First-principles data

Task: estimate the r²SCAN result for tetragonal LuBa2Cu3O6 (space group P4/mmm) (biaxial ε∥ = -0.8%, (001) plane) (remark: doubtful: the average over energy may be far from the value at the Fermi level itself, and can even change the other way).
Answer: density of states within about 0.4 eV of the Fermi energy 0.324 states/eV per atom

Q: What does DFT-LDA give for trigonal Pd4Au3Ag2Cd3 (space group P-3m1) (fixed Pd4Au3Ag2In3 cell)?
A: The density of states within about 0.4 eV of the Fermi energy is 0.334 states/eV per atom.

Task: estimate the GGA-PBEsol result for monoclinic TiV3Co4Si4 (space group Pm) (uniaxial strain ε = +0.8% along [100]).
Answer: density of states within about 0.4 eV of the Fermi energy 0.750 states/eV per atom, elastic strain energy 0.563 meV per atom and stress along the uniaxial loading direction (positive for tension) 2.011 GPa

Q: What does r²SCAN give for TiMo2ReTe8 (space group P-6m2) (at 4 GPa)?
A: The density of states within about 0.4 eV of the Fermi energy is 0.385 states/eV per atom.